{"formula": "Al5Cu4Au", "sg": "Cm", "xc": "BLYP", "remark": "doubtful: it includes the strain energy of another functional's geometry", "energy of formation [eV/atom]": -0.23}
{"formula": "Ge2Si", "sg": "P3m1", "case": "neutral vacant silicon site (Vac(Si)) (site 1 of 2), 24-atom simulation cell", "xc": "r2SCAN", "mean outward shift of the defect site's first shell of neighbours [Å]": -0.103, "largest shift of a host atom [Å]": 0.466}
{"formula": "Rb2NaCoF6", "sg": "Fm-3m", "xc": "HSE06", "net moment [μB/atom]": 0.40}
{"formula": "RuO2", "sg": "Pa-3", "case": "(110) surface, 5.1 Å film", "xc": "SevenNet-0 (machine-learned potential)", "surface energy [J/m2]": 1.52}
{"formula": "HfZrO4", "sg": "P-4m2", "case": "Ti substituting for Zr, 1 in 4", "xc": "PBE", "substitution energy [eV]": 1.47}
{"formula": "W2Nb (1 0 0)", "sg": "I4/mmm", "case": "film thickness 6.4 Å", "xc": "PBEsol", "work function [eV]": 4.32}
{"formula": "SnPbSeS2", "case": "atomically thin sheet", "xc": "PBE", "remark": "doubtful: it includes the strain energy of another functional's geometry", "energy of mixing from PbSnSe3 and PbSnS3 as such sheets [meV/atom]": 4.912}
{"formula": "Al7P3SbAs3", "sg": "P1", "xc": "vdW-DF-cx", "remark": "doubtful", "mean electron mass [m_e]": 0.32}
{"formula": "A15 Cr3Si", "case": "neutral vacant silicon site (Vac(Si)), 32-atom simulation cell", "xc": "r2SCAN", "mean outward shift of the defect site's first shell of neighbours [Å]": -0.060, "largest shift of a host atom [Å]": 0.060}
{"formula": "K2Ge2CS", "sg": "P3m1", "xc": "PBE", "lattice constant a [Å]": 3.488, "lattice constant c [Å]": 12.25, "density [g/cm³]": 3.441, "mean distance to the nearest neighbour [Å]": 2.553, "shortest distance between two atoms [Å]": 2.096}
{"formula": "AlInPAs (11-20)", "sg": "R3m", "case": "film thickness 8.1 Å", "xc": "PBEsol", "surface energy [J/m2]": 0.64}
{"formula": "FeB-type TiSi", "sg": "Pnma", "case": "(100) surface, 6.5 Å film", "xc": "PBE", "remark": "doubtful", "density of states within about 0.2 eV of the Fermi level [states/eV per atom]": 0.581}
{"formula": "AlTh2", "case": "(101) surface slab, about 11 Å thick, with scandium in place of the outermost thorium", "xc": "r2SCAN+SOC", "work function [eV]": 3.43}
{"formula": "hcp Co (10-10)", "case": "film thickness 8.5 Å", "xc": "RPBE", "density of states within about 0.2 eV of the Fermi level [states/eV per atom]": 0.941, "spin polarisation near the Fermi level [%]": -68.27, "largest spin moment on one atom [μB]": 1.790}
{"formula": "In3NPAs", "sg": "P3m1", "case": "(11-20) surface, 8.0 Å film", "xc": "PBEsol", "electron affinity [eV]": 4.50}
{"formula": "Ni2GeSi", "sg": "P21/m", "case": "(010) surface, 5.1 Å film", "xc": "PBEsol", "mean distance to the nearest neighbour [Å]": 2.261, "distance between the film's outermost nuclei [Å]": 3.401, "shortest distance between two atoms [Å]": 2.231}